Computed values

| Crystal | Case | Method | Remark | Shortest bond from adsorbate H to surface Ru [Å] | Largest change in H-H bond length on adsorption [Å] |
|---|---|---|---|---|---|
| H2 on an otherwise clean Ru(0001) surface | adsorbed without dissociation, 0.99/nm² | r2SCAN+rVV10 | partly dissociated, with a bond stretched by over 18%; at best metastable, as a reacted form is lower in r2SCAN+rVV10 | 1.70 | 0.202 |